* rhombohedral Ca2PdPt3 (space group R-3m): r²SCAN real part of the dielectric function at 633 nm -8.2, dielectric loss factor ε″ at 633 nm wavelength 16
* YPdGa6 (space group P4/mmm): r²SCAN real part of the dielectric function at 633 nm -2.3, dielectric loss factor ε″ at 633 nm wavelength 27
* SrPdGa11 (space group C2/m): r²SCAN real part of the dielectric function at 633 nm -28, dielectric loss factor ε″ at 633 nm wavelength 34
* β-TiFeH (space group Pmma): r²SCAN real part of the dielectric function at 633 nm 6.6, dielectric loss factor ε″ at 633 nm wavelength 16
* hexagonal SrPt (space group P6_3/mmc): r²SCAN real part of the dielectric function at 633 nm 0.67, dielectric loss factor ε″ at 633 nm wavelength 4.8
* Ni3Cu2 (space group R-3m): r²SCAN real part of the dielectric function at 633 nm -14, dielectric loss factor ε″ at 633 nm wavelength 19
* orthorhombic Pd6Cu2Zn (space group Fmmm): r²SCAN real part of the dielectric function at 633 nm -10, dielectric loss factor ε″ at 633 nm wavelength 16
* tetragonal Ti3AuAl2 (space group P4/mmm): r²SCAN real part of the dielectric function at 633 nm 0.98, dielectric loss factor ε″ at 633 nm wavelength 18
* orthorhombic LaYRh2 (space group Amm2): r²SCAN real part of the dielectric function at 633 nm -0.26, dielectric loss factor ε″ at 633 nm wavelength 28
* Rh2TiIn (space group Fm-3m): r²SCAN real part of the dielectric function at 633 nm 10, dielectric loss factor ε″ at 633 nm wavelength 19
* tetragonal Y5Al2As (space group I4/mcm): r²SCAN real part of the dielectric function at 633 nm -2.8, dielectric loss factor ε″ at 633 nm wavelength 15
* hexagonal Laves phase MoBe2: r²SCAN real part of the dielectric function at 633 nm -1.8, dielectric loss factor ε″ at 633 nm wavelength 31
* tetragonal ZrNi2B2 (space group I4/mmm): r²SCAN real part of the dielectric function at 633 nm -5.8, dielectric loss factor ε″ at 633 nm wavelength 16
* Zr5MoRu4 (space group P4/mmm): r²SCAN real part of the dielectric function at 633 nm 1.7, dielectric loss factor ε″ at 633 nm wavelength 25
* orthorhombic Ba4MgAu3 (space group Pmm2): r²SCAN real part of the dielectric function at 633 nm -5.8, dielectric loss factor ε″ at 633 nm wavelength 6.9
* rhombohedral Rh2IrIn4 (space group R-3m): r²SCAN real part of the dielectric function at 633 nm -5.0, dielectric loss factor ε″ at 633 nm wavelength 18